| Formula | Case | Functional | Remark | Molecular adsorption energy (negative if bound) [eV] |
|---|---|---|---|---|
| W (110), bare | tetrakis(dimethylamido)hafnium adsorbed on a full inhibitor layer of methoxytrimethylsilane (bound by SiMe3(OMe) → SiC4H11O* + ½ H2; 2.7 per nm²), less one molecule per cell,, slab cell with a surface area of 1.48 nm² | rev-vdW-DF2//r2SCAN+rVV10 | not checked against measurements; its electronic state is in doubt | -0.96 |
| methyl-functionalized amorphous SiO2 (model of SiOCH) with 2.8 Si-CH3/nm² and 1.4 OH/nm² | tetrakis(dimethylamido)hafnium adsorbed on a full inhibitor layer of (dimethylamino)trimethylsilane (bound by SiMe3(NMe2) + H* → SiC3H9* + C2H7N; 0.7 per nm²), slab cell with a surface area of 1.45 nm² | HSE06-D3(BJ)//r2SCAN+rVV10 | not checked against measurements; one patch of a glass that a learned potential made; the slab may have a lower form | -0.96 |
| Ru (0001), bare | (2,4-dimethylpentadienyl)(ethylcyclopentadienyl)ruthenium adsorbed on a full inhibitor layer of (dimethylamino)trimethylsilane (bound by SiMe3(NMe2) → SiC5H14N* + ½ H2; 1.9 per nm²), less one molecule per cell,, slab cell with a surface area of 1.57 nm² | rev-vdW-DF2//r2SCAN+rVV10 | not checked against measurements | -1.10 |
| a-HfO2 slab with 6.7 surface OH per nm² | dichlorobis(cyclopentadienyl)hafnium adsorbed on a full inhibitor layer of (dimethylamino)trimethylsilane (bound by SiMe3(NMe2) + H* → SiC3H9* + C2H7N; 2.5 per nm²), slab cell with a surface area of 1.19 nm² | HSE06-D3(BJ)//r2SCAN+rVV10 | not checked against measurements; one patch of a glass that a learned potential made | -0.95 |